monoclinic FeCuNi<sub>2</sub> (P2/m, #10) by EAM (force field) => volume 11 Å³ per atom
orthorhombic ordered Al<sub>0.5</sub>Ga<sub>0.5</sub>N (Pmm2, #25), superlattice with 3/3 periodicity by MACE-MPA-0 (machine-learned potential) => volume 11 Å³ per atom
tetragonal Cs<sub>2</sub>CdPbBr<sub>6</sub> (P4/mmm, #123), superlattice with 2/2 periodicity by PET-OMAD-S (machine-learned potential) => volume 37 Å³ per atom
orthorhombic HfZnCd (Imma, #74), superlattice with 1/1 periodicity by PET-OMat-S (machine-learned potential) => volume 19 Å³ per atom
AgAuO (Cmme) by DFT-PBEsol => volume 17 Å³ per atom
monoclinic ordered Ga<sub>2</sub>P<sub>0.5</sub>As<sub>0.5</sub>Bi (Cm, #8) by DFT (LDA) => volume 26 Å³ per atom
monoclinic ordered Zr<sub>0.5</sub>Ti<sub>0.5</sub>N (C2/m, #12) by DFT-r2SCAN => volume 11 Å³ per atom
YScAlInN4 (Pm), 2 + 2 superlattice by DFT-r2SCAN => volume 12 Å³ per atom
orthorhombic ordered Si<sub>0.5</sub>Ge<sub>0.5</sub> (Pmma, #51), superlattice with 4/4 periodicity by Tersoff (force field) => volume 21 Å³ per atom
trigonal ordered ZnSe<sub>0.25</sub>S<sub>0.25</sub>Te<sub>0.5</sub> (P3m1, #156), superlattice with 2/2 periodicity by DFT-PBE => volume 25 Å³ per atom
trigonal ordered Mg<sub>0.5</sub>Zn<sub>0.5</sub>O (P3m1, #156), superlattice with 3/3 periodicity by CHGNet 0.3.0 (machine-learned potential) => volume 12 Å³ per atom
monoclinic ordered In<sub>0.25</sub>Ga<sub>0.75</sub>As<sub>0.5</sub>Sb<sub>0.5</sub> (Pm, #6) by DFT-PBEsol => volume 27 Å³ per atom
tetragonal Li<sub>4</sub>Cu<sub>2</sub>GeSb (P-4m2, #115), superlattice with 2/2 periodicity by MACE-MPA-0 (machine-learned potential) => volume 15 Å³ per atom
orthorhombic TaMo<sub>2</sub> (Fmmm, #69) by DFT-PBEsol => volume 16 Å³ per atom
B2NP (R3m) by PET-OMat-S (machine-learned potential) => volume 9 Å³ per atom
trigonal In<sub>4</sub>AlGaAs<sub>4</sub>Sb<sub>2</sub> (P3m1, #156), superlattice with 1/1 periodicity by DFT-r2SCAN => volume 29 Å³ per atom